{"formula": "amorphous HfO2 on amorphous InGa3Zn2O8", "case": "O atom (bonded to 2 Ga at 1.79 to 1.89 Å and 1 In at 2.09 Å; 2.0 Å into the amorphous InGa3Zn2O8 from the interface) in a stack", "xc": "PBEsol ΔSCF on HSE06 geometries", "remark": "atoms' shifts narrowly missed their lab check; one small model of the interface", "core-level O 1s binding-energy shift (relative to the mean line inside the amorphous InGa3Zn2O8) [eV]": -0.04, "initial-state part of the O 1s shift (relative to the mean line inside the amorphous InGa3Zn2O8) [eV]": -0.20, "final-state (screening) part of the O 1s shift (relative to the mean line inside the amorphous InGa3Zn2O8) [eV]": 0.16}
{"formula": "interstitial hydrogen in amorphous gallium zinc oxide (Ga:Zn = 1:1)", "case": "162-atom sample no. 1", "xc": "r2SCAN + transition-state theory", "remark": "a learned potential made the glass; the activation energy is too high, to judge by measurements", "log10 of the defect's diffusivity in cm²/s (at 100 °C, Fermi level at the conduction band minimum, with trapping at charge -1)": -16.7, "log10 of the defect's diffusivity in cm²/s (at 200 °C, Fermi level at the conduction band minimum, with trapping at charge -1)": -13.4, "log10 of the defect's diffusivity in cm²/s (at 300 °C, Fermi level at the conduction band minimum, with trapping at charge -1)": -11.2, "log10 of the defect's diffusivity in cm²/s (at 400 °C, Fermi level at the conduction band minimum, with trapping at charge -1)": -9.7}
{"formula": "α-cristobalite SiO2(101) with 4.9 single silanols per nm²", "case": "etch step (*O)3SiBr + HF(g) → (*O)3SiF + HBr(g) (HF replacing Br), 1.63 nm² cell", "xc": "r2SCAN+rVV10", "remark": "this method missed its lab check on barriers", "activation barrier (from the adsorbed state) [eV]": 1.55, "transition-state energy (relative to the separated reactants) [eV]": 1.00, "reverse barrier (from the adsorbed products) [eV]": 1.90}
{"formula": "cubic BAs", "case": "O-on-As substitution", "xc": "DD-RSH-CAM", "remark": "this method missed its lab check", "transition level above valence band (+1/0) [eV]": 0.42, "transition level below conduction band (+1/0) [eV]": 1.37, "transition level above valence band (0/-1) [eV]": 1.17, "transition level below conduction band (0/-1) [eV]": 0.62}
{"formula": "asymmetric 40.5° grain boundary (5 -14 3)/(-5 -13 6) (Σ23) in CsCl-type OsAl", "xc": "r2SCAN", "remark": "not checked against measurements; a lower structure may exist", "grain boundary energy [J/m²]": 1.63}
{"formula": "non-crystalline Nb2O5", "case": "one Ne atom, at one cell's bottleneck, in a ring of 7 Nb and 7 O atoms, centred 1.89 Å from the nearest atom of the undisturbed glass, closest contact Ne to O 2.26 Å", "xc": "r2SCAN+rVV10", "remark": "not checked against measurements; a learned potential made the glass", "barrier to permeation (highest point of the easiest path through the glass, relative to the free gas) [eV]": 1.21, "barrier to diffusion (highest point of the easiest path through the glass, relative to the lowest site) [eV]": 1.38, "zero-point correction to the barrier to permeation [eV]": 0.04}
{"formula": "pristine α-Al2O3(0001)", "case": "etch step CF4(g) → CF2 (on 1 O) + 2 F (each on 1 Al) (CF4 breaking its C-F bond), 1.37 nm² cell", "xc": "rev-vdW-DF2//r2SCAN+rVV10", "remark": "not checked against measurements", "activation barrier (from the adsorbed state) [eV]": 1.61, "transition-state energy (relative to the separated reactants) [eV]": 1.30, "reverse barrier [eV]": 3.73, "overall barrier (largest rise from any state to a later one) [eV]": 1.61}
{"formula": "initially bare TiN(100), after adsorbing 22.4 H per nm²", "case": "0.71 nm² cell", "xc": "r2SCAN+rVV10", "remark": "a rebuilt layer, which a real surface needn't reach; from a provisional projection", "mean H-N ICOHP (added H bonded to 1 N) [eV]": -8.85, "mean H-N bond order ICOBI (added H bonded to 1 N)": 0.84}
{"formula": "amorphous HfO2 with 6.7 OH per nm²", "case": "reaction C3H9OSi* + H2O → C3H10OSi + OH* at a full inhibitor layer of (diethylamino)trimethylsilane (bound by SiMe3(NEt2) + H* → SiC3H9* + C4H11N; 2.5 per nm²), 1.19 nm² cell, gas at 10 Pa", "xc": "transition-state theory on ωB97M-V//r2SCAN+rVV10", "remark": "r2SCAN+rVV10 missed its lab check on layers' densities and losses; one patch of a glass that a learned potential made; the loss may only thin the layer", "log10 of the net rate per site in s⁻¹, ignoring competing reactions (150 °C)": 0.1, "log10 of the net rate per site in s⁻¹, ignoring competing reactions (250 °C)": 0.2, "log10 of the net rate per site in s⁻¹, ignoring competing reactions (350 °C)": 0.3, "log10 of the net rate per site in s⁻¹, ignoring competing reactions (450 °C)": 0.4}
{"formula": "wet-etch step in which H3PO4 in water breaks the Si-Ge bond of the SiGe cluster model SiH2(GeH3)-GeH3", "case": "3 further explicit waters, etchant at 1 mol/L, direct path with no adduct", "xc": "PBE0-D3(BJ)/SMD//B3LYP-D4", "remark": "this method missed its lab check; the change with temperature is unreliable; ωB97M-V's barriers for Ge and SiGe are far above those from measured etch rates", "log10 of the Eyring rate per bond in s⁻¹ (80 °C, 1 mol/L of etchant)": -6.2, "log10 of the Eyring rate per bond in s⁻¹ (160 °C, 1 mol/L of etchant)": -4.5}
{"formula": "Si(100)-2×1 with the dangling bond of every dimer atom saturated by one Cl", "case": "etch step (*Ge)2(*SiCl)SiCl + HCl(g) → (*Ge)(*SiCl)SiCl2 + *GeH (HCl breaking the Si-Ge back bond; Ge in place of two of the site's Si neighbours), 1.18 nm² cell", "xc": "transition-state theory on HSE06-D3(BJ)//r2SCAN+rVV10", "remark": "r2SCAN+rVV10 missed its lab check on barriers", "log10 of the rate of crossing the barrier in s⁻¹ (from the gas at 1 Torr, per free site, 25 °C)": -23.5, "log10 of the rate of crossing the barrier in s⁻¹ (from the gas at 1 Torr, per free site, 250 °C)": -12.2, "log10 of the rate of crossing the barrier in s⁻¹ (from the gas at 1 Torr, per free site, 600 °C)": -6.0, "log10 of the rate constant of crossing the barrier in s⁻¹ (from the adsorbed state, 25 °C)": -17.4, "log10 of the rate constant of crossing the barrier in s⁻¹ (from the adsorbed state, 250 °C)": -5.3}
{"formula": "Ge(110) surface with Cl termination", "case": "reaction P(SiH3)3(g) + Cl* → P(SiH3)2* + SiH3Cl(g) (exchange with a surface group; the two bonds swap partners) at a surface Ge atom, 1.36 nm² cell", "xc": "HSE06-D3(BJ)//r2SCAN+rVV10", "remark": "not checked against measurements; includes a rearrangement after desorption; includes the strain of a crowded layer", "overall barrier (largest rise from any state to a later one, desorption included) [eV]": 2.25}
{"formula": "the gas-phase dissociation InCl2(OEt) → InCl(OEt) + Cl", "xc": "r2SCAN-D4//ωB97X-D3(BJ)", "remark": "not checked against measurements", "bond dissociation energy at 0 K [eV]": 3.62}
{"formula": "CH3N adsorbed on Si-terminated tetragonal MoSi2(112)", "xc": "rev-vdW-DF2", "remark": "this method missed its lab check", "formation energy (against CH4(g), NH3(g) and H2(g)) [eV]": 0.20}
{"formula": "beta-Si3N4", "case": "Se-on-N substitution, on the N site with 3 Si neighbours at a mean 1.73 Å, net spin 0 μB at charge +1 and 1 μB at charge 0, in a metastable form at charge +1", "xc": "HISS", "remark": "one charge is never the lowest (negative U); such values missed their lab check", "vertical photoionization energy (electron release from charge 0) [eV]": 4.78, "vertical emission energy if radiative (hole capture at charge 0) [eV]": 1.85}
{"formula": "the gas-phase dissociative electron attachment e⁻ + Hf(NH2)2 → Hf(NH2) + NH2⁻", "xc": "B2GP-PLYP-D3(BJ)//ωB97X-D3(BJ)", "remark": "not checked against measurements; the spin-orbit correction may lower a closed shell slightly too much", "thermochemical threshold energy at 0 K [eV]": 3.83}
{"formula": "adsorbed RuCl(CO)2 on Ru(0001)", "xc": "rev-vdW-DF2", "net Bader charge on the adsorbate [e]": -0.73, "work function change on adsorption (one adsorbate per 1.02 nm²) [eV]": 0.31, "highest harmonic wavenumber of the adsorbate [cm-1]": 1784}
{"formula": "InGaZnO4 (amorphous, low density, 5.53 g/cm³)", "case": "11 O atoms (those within 4 Å of the defect) at interstitial H (charge -1; as H on metal; nearest metals Zn at 1.8 Å, In at 1.9 Å, Zn at 2.5 Å, Ga at 2.8 Å and In at 3.1 Å)", "xc": "r2SCAN", "remark": "not checked against measurements; a learned potential made the glass; usually not the lowest form at this charge; without the cell's charged background, about 0.2 eV higher per unit of positive charge", "mean initial-state O 1s binding-energy shift (relative to the same atoms without the defect) [eV]": -0.24}
{"formula": "AlAs", "sg": "F-43m", "case": "extrinsic stacking fault on (111)", "xc": "r2SCAN", "remark": "not checked against measurements", "fault energy [mJ/m²]": 24.5, "fault energy before relaxation [mJ/m²]": 25.4}
{"formula": "an isolated pair of neutral Na and Ar atoms", "case": "lowest electronic state found, spin-unrestricted", "xc": "scalar-relativistic r2SCAN", "expectation value of S² (1.5 Å apart)": 0.75, "expectation value of S² (1.6 Å apart)": 0.75, "expectation value of S² (1.8 Å apart)": 0.75, "expectation value of S² (2 Å apart)": 0.75, "expectation value of S² (2.2 Å apart)": 0.75, "expectation value of S² (2.4 Å apart)": 0.75}
{"formula": "a-In–Ga–Zn–O with cation ratio In:Ga:Zn = 1:1:2", "case": "O atom (bonded to 2 In and 2 Zn; 2.71 Å from the defect) at an O vacancy holding one H (charge +1; as H on metal; the missing O was bonded to 1 In, 1 Ga and 2 Zn; nearest metals Zn at 1.9 Å, Zn at 1.9 Å, In at 2.3 Å, Ga at 2.9 Å and Ga at 3.6 Å)", "xc": "HSE06 on r2SCAN geometries", "remark": "such values missed their lab check; a learned potential made the glass", "quadrupole coupling C_Q of ¹⁷O [MHz]": -1.89}
{"formula": "R-type MoSe2 homobilayer with AbA BcB stacking", "case": "at +4% biaxial strain, sites lettered from the bottom, anions in capitals", "xc": "optB86b-vdW", "remark": "not checked against measurements; sensitive to the choice of valence shells", "interlayer spacing between the facing atomic planes [Å]": 3.087}
{"formula": "H3PO4-mediated water attack that cleaves the Si–O bond of Si(CH3)3-OSiH3 (a molecular model of a low-κ organosilicate) in aqueous solution", "case": "3 further explicit waters, etchant at 1 mol/L, direct path with no adduct", "xc": "ωB97M-V/SMD//B3LYP-D4", "remark": "this method missed its lab check; the change with temperature is unreliable", "Gibbs energy barrier at 80 °C (largest rise from the reactants or any minimum reached first) [kJ/mol]": 110.4, "log10 of the Eyring rate per bond in s⁻¹ (80 °C, 1 mol/L of etchant)": -3.5, "Gibbs energy barrier at 160 °C (largest rise from the reactants or any minimum reached first) [kJ/mol]": 126.2, "log10 of the Eyring rate per bond in s⁻¹ (160 °C, 1 mol/L of etchant)": -2.3}
{"formula": "a free-standing (101) film of 5 cation layers cut from tetragonal (P42/nmc) ZrO2", "case": "indexed on a 3.6 × 3.6 × 5.2 Å cell, with 1 × (O replaced by 2 F) on each face per 45 Å² cell", "xc": "one-shot HSE06 on r2SCAN+rVV10 orbitals and geometries", "remark": "not checked against measurements; the k-mesh can miss a band edge", "ionisation energy (mean of both faces) [eV]": 8.93, "electron affinity (mean of both faces) [eV]": 3.14, "computed band gap (counting any surface states) [eV]": 5.79}